At the DFT-r2SCAN level, hexagonal SrPdP in P63/mmc shows a states at the Fermi level per eV per atom of its element (Sr 4d) of 0.22, a states at the Fermi level per eV per atom of its element (Pd 4d) of 0.45 and a states at the Fermi level per eV per atom of its element (P 3p) of 0.63.

According to DFT-r2SCAN, tetragonal CrPd12Ag3 in P4/mmm has a states at the Fermi level per eV per atom of its element (Cr 3d) of 1.46, a states at the Fermi level per eV per atom of its element (Pd 4d) of 1.34 and a states at the Fermi level per eV per atom of its element (Ag 4d) of 0.084.

According to DFT-r2SCAN, orthorhombic Ca2NiRhGe4 in Amm2 has a states at the Fermi level per eV per atom of its element (Ca 3d) of 0.24, a states at the Fermi level per eV per atom of its element (Ni 3d) of 0.41, a states at the Fermi level per eV per atom of its element (Rh 4d) of 0.45, a states at the Fermi level per eV per atom of its element (Ge 4s) of 0.056 and a states at the Fermi level per eV per atom of its element (Ge 4p) of 0.32.

At the DFT-r2SCAN level, orthorhombic Sr3Au9In2 in Immm shows a states at the Fermi level per eV per atom of its element (Sr 4d) of 0.34, a states at the Fermi level per eV per atom of its element (Au 5d) of 0.067, a states at the Fermi level per eV per atom of its element (In 5s) of 0.094 and a states at the Fermi level per eV per atom of its element (In 5p) of 0.67.

At the DFT-r2SCAN level, cubic HfTaFe4 in F-43m shows a states at the Fermi level per eV per atom of its element (Hf 5d) of 0.45, a states at the Fermi level per eV per atom of its element (Ta 5d) of 0.78 and a states at the Fermi level per eV per atom of its element (Fe 3d) of 0.45.

At the DFT-r2SCAN level, rhombohedral HfTi2Zn9 in R-3m shows a states at the Fermi level per eV per atom of its element (Hf 5d) of 1.14, a states at the Fermi level per eV per atom of its element (Ti 3d) of 0.96 and a states at the Fermi level per eV per atom of its element (Zn 3d) of 0.010.

According to DFT-r2SCAN, hexagonal YPd6Sn4 in P-6m2 has a states at the Fermi level per eV per atom of its element (Y 4d) of 1.20, a states at the Fermi level per eV per atom of its element (Pd 4d) of 0.31, a states at the Fermi level per eV per atom of its element (Sn 5s) of 0.058 and a states at the Fermi level per eV per atom of its element (Sn 5p) of 0.54.

At the DFT-r2SCAN level, orthorhombic CaMg4Ir in Pmma shows a states at the Fermi level per eV per atom of its element (Ca 3d) of 0.59 and a states at the Fermi level per eV per atom of its element (Ir 5d) of 0.40.

According to DFT-r2SCAN, tetragonal LaInGe2 in P4/mmm has a states at the Fermi level per eV per atom of its element (La 5d) of 0.32, a states at the Fermi level per eV per atom of its element (La 4f) of 0.16, a states at the Fermi level per eV per atom of its element (In 5s) of 0.077, a states at the Fermi level per eV per atom of its element (In 5p) of 0.21, a states at the Fermi level per eV per atom of its element (Ge 4s) of 0.052 and a states at the Fermi level per eV per atom of its element (Ge 4p) of 0.43.

At the DFT-r2SCAN level, tetragonal Mg8CuZn4 in I4/m shows a states at the Fermi level per eV per atom of its element (Cu 3d) of 0.078 and a states at the Fermi level per eV per atom of its element (Zn 3d) of 0.005.

At the DFT-r2SCAN level, orthorhombic CaLa5Ga6 in Cmmm shows a states at the Fermi level per eV per atom of its element (Ca 3d) of 0.28, a states at the Fermi level per eV per atom of its element (La 5d) of 0.65, a states at the Fermi level per eV per atom of its element (La 4f) of 0.086, a states at the Fermi level per eV per atom of its element (Ga 4s) of 0.030 and a states at the Fermi level per eV per atom of its element (Ga 4p) of 0.34.

At the r2SCAN+rVV10 level, Y4PTe2Se in P2/m shows a states at the Fermi level per eV per atom of its element (Y 4d) of 0.62, a states at the Fermi level per eV per atom of its element (P 3p) of 0.048, a states at the Fermi level per eV per atom of its element (Te 5s) of 0.004, a states at the Fermi level per eV per atom of its element (Te 5p) of 0.081 and a states at the Fermi level per eV per atom of its element (Se 4p) of 0.047.

According to DFT-r2SCAN, Y2MgZn3 in P-3m1 has a states at the Fermi level per eV per atom of its element (Y 4d) of 1.04 and a states at the Fermi level per eV per atom of its element (Zn 3d) of 0.012.

At the DFT-r2SCAN level, tetragonal ZrCuSiAs in P4/nmm shows a states at the Fermi level per eV per atom of its element (Zr 4d) of 0.27, a states at the Fermi level per eV per atom of its element (Cu 3d) of 0.039, a states at the Fermi level per eV per atom of its element (Si 3p) of 0.13, a states at the Fermi level per eV per atom of its element (As 4s) of 0.003 and a states at the Fermi level per eV per atom of its element (As 4p) of 0.098.

According to DFT-r2SCAN, monoclinic La3CoPd in P21/c has a states at the Fermi level per eV per atom of its element (La 5d) of 0.82, a states at the Fermi level per eV per atom of its element (La 4f) of 0.090, a states at the Fermi level per eV per atom of its element (Co 3d) of 0.47 and a states at the Fermi level per eV per atom of its element (Pd 4d) of 0.12.

At the DFT-r2SCAN level, Sc2ZnAl3 in Pmm2 shows a states at the Fermi level per eV per atom of its element (Sc 3d) of 0.77, a states at the Fermi level per eV per atom of its element (Zn 3d) of 0.012 and a states at the Fermi level per eV per atom of its element (Al 3p) of 0.18.

According to DFT-r2SCAN, Ti3CAsN in P-3m1 has a states at the Fermi level per eV per atom of its element (Ti 3d) of 0.40, a states at the Fermi level per eV per atom of its element (C 2p) of 0.031, a states at the Fermi level per eV per atom of its element (As 4s) of 0.006, a states at the Fermi level per eV per atom of its element (As 4p) of 0.11 and a states at the Fermi level per eV per atom of its element (N 2p) of 0.040.

According to DFT-r2SCAN, Y3Mg3N in Fd-3m has a states at the Fermi level per eV per atom of its element (Y 4d) of 0.78 and a states at the Fermi level per eV per atom of its element (N 2p) of 0.023.

According to DFT-r2SCAN, Sc6AgIn5 in P2/m has a states at the Fermi level per eV per atom of its element (Sc 3d) of 0.99, a states at the Fermi level per eV per atom of its element (Ag 4d) of 0.084, a states at the Fermi level per eV per atom of its element (In 5s) of 0.020 and a states at the Fermi level per eV per atom of its element (In 5p) of 0.18.

According to DFT-r2SCAN, rhombohedral Ti3Pd4 in R-3 has a states at the Fermi level per eV per atom of its element (Ti 3d) of 1.26 and a states at the Fermi level per eV per atom of its element (Pd 4d) of 0.19.

At the DFT-r2SCAN level, tetragonal LaRhPdGe2 in P4/nmm shows a states at the Fermi level per eV per atom of its element (La 5d) of 0.59, a states at the Fermi level per eV per atom of its element (La 4f) of 0.062, a states at the Fermi level per eV per atom of its element (Rh 4d) of 0.41, a states at the Fermi level per eV per atom of its element (Pd 4d) of 0.18, a states at the Fermi level per eV per atom of its element (Ge 4s) of 0.041 and a states at the Fermi level per eV per atom of its element (Ge 4p) of 0.29.

At the DFT-r2SCAN level, orthorhombic Y2Zn in Pnma shows a states at the Fermi level per eV per atom of its element (Y 4d) of 0.39 and a states at the Fermi level per eV per atom of its element (Zn 3d) of 0.009.

According to DFT-r2SCAN, ZnCo4Se8 in F-43m has a states at the Fermi level per eV per atom of its element (Zn 3d) of 0.038, a states at the Fermi level per eV per atom of its element (Co 3d) of 0.87 and a states at the Fermi level per eV per atom of its element (Se 4p) of 0.65.

According to DFT-r2SCAN, hexagonal UCoSn in P-62m has a states at the Fermi level per eV per atom of its element (U 6d) of 0.24, a states at the Fermi level per eV per atom of its element (U 5f) of 0.79, a states at the Fermi level per eV per atom of its element (Co 3d) of 0.30, a states at the Fermi level per eV per atom of its element (Sn 5s) of 0.010 and a states at the Fermi level per eV per atom of its element (Sn 5p) of 0.092.

At the r2SCAN+U level, hexagonal Pu3Cl3F5 in P-62m shows a states at the Fermi level per eV per atom of its element (Pu 6d) of 0.027, a states at the Fermi level per eV per atom of its element (Pu 5f) of 3.02, a states at the Fermi level per eV per atom of its element (Cl 3p) of 0.026 and a states at the Fermi level per eV per atom of its element (F 2p) of 0.023.

According to DFT-r2SCAN, Ca2Cu4AgGe3 in P-4m2 has a states at the Fermi level per eV per atom of its element (Ca 3d) of 0.32, a states at the Fermi level per eV per atom of its element (Cu 3d) of 0.13, a states at the Fermi level per eV per atom of its element (Ag 4d) of 0.069, a states at the Fermi level per eV per atom of its element (Ge 4s) of 0.036 and a states at the Fermi level per eV per atom of its element (Ge 4p) of 0.59.

At the DFT-r2SCAN level, YSc2MgPt2 in P-3m1 shows a states at the Fermi level per eV per atom of its element (Y 4d) of 1.00, a states at the Fermi level per eV per atom of its element (Sc 3d) of 0.73 and a states at the Fermi level per eV per atom of its element (Pt 5d) of 0.13.

According to DFT-r2SCAN, orthorhombic LaAgIn6 in Cmmm has a states at the Fermi level per eV per atom of its element (La 5d) of 0.79, a states at the Fermi level per eV per atom of its element (La 4f) of 0.13, a states at the Fermi level per eV per atom of its element (Ag 4d) of 0.045, a states at the Fermi level per eV per atom of its element (In 5s) of 0.087 and a states at the Fermi level per eV per atom of its element (In 5p) of 0.34.

At the DFT-r2SCAN level, Sr2In3Ge2 in C2/m shows a states at the Fermi level per eV per atom of its element (Sr 4d) of 0.40, a states at the Fermi level per eV per atom of its element (In 5s) of 0.11, a states at the Fermi level per eV per atom of its element (In 5p) of 0.27, a states at the Fermi level per eV per atom of its element (Ge 4s) of 0.036 and a states at the Fermi level per eV per atom of its element (Ge 4p) of 0.41.

According to DFT-r2SCAN, Ba4IrAg3 in Pm has a states at the Fermi level per eV per atom of its element (Ba 5d) of 0.70, a states at the Fermi level per eV per atom of its element (Ir 5d) of 0.39 and a states at the Fermi level per eV per atom of its element (Ag 4d) of 0.025.

At the DFT-r2SCAN level, Ba2RhIr3Sb4 in P-4m2 shows a states at the Fermi level per eV per atom of its element (Ba 5d) of 0.39, a states at the Fermi level per eV per atom of its element (Rh 4d) of 0.73, a states at the Fermi level per eV per atom of its element (Ir 5d) of 0.48, a states at the Fermi level per eV per atom of its element (Sb 5s) of 0.024 and a states at the Fermi level per eV per atom of its element (Sb 5p) of 0.34.

According to DFT-r2SCAN, Ca3Pd2As4 in C2/m has a states at the Fermi level per eV per atom of its element (Ca 3d) of 0.22, a states at the Fermi level per eV per atom of its element (Pd 4d) of 0.33, a states at the Fermi level per eV per atom of its element (As 4s) of 0.013 and a states at the Fermi level per eV per atom of its element (As 4p) of 0.43.